DFT results

Formula & Space group & System & expt. & Method & Remark & Result \\
\hline
GeSi3C3Sn & P3m1 & - & - & PET-MAD-S 1.6 (machine-learned potential) & - & formation energy 0.27 eV/atom \\
ZrW2TiC4 & C2/m & - & - & PBE & - & shortest distance between two atoms 2.126 Å \\
GeC2Si5 & Amm2 & neutral H at an interstitial site, simulation box of 32 atoms & - & optB86b-vdW & - & density of states within about 0.4 eV of the Fermi level 0.189 states/eV per atom \\
GeSSe & P-3m1 & In incorporated on the Ge sublattice (next to 6 Se), 7.14% In-doped & - & r²SCAN+D3(BJ) & - & density of states within about 0.4 eV of the Fermi level 0.186 states/eV per atom \\
Ga4TeSe3 & P3m1 & neutral Ga on the Te site, vs. pure elements, 32 atoms/cell & - & MACE-MPA-0 (machine-learned potential) & doubtful: it includes the strain energy of another functional's geometry & formation energy 2.17 eV \\
ZrNbN2 & Pmma & O substituting for N (next to 2 Nb and 4 Zr), 12.5% O & - & PBE & - & density of states within about 0.4 eV of the Fermi level 0.362 states/eV per atom \\
chlorargyrite (AgCl) & - & (001) facet, film 16.8 angstroms in thickness & bulk AgCl (Fm-3m): smallest direct gap = 5.15 eV (single crystal, direct transition at zone centre) & PBE & - & calculated smallest direct gap 2.209 eV \\
pyrite-type CuS2 & - & - & - & LDA & - & density of states within about 0.4 eV of the Fermi level 0.453 states/eV per atom \\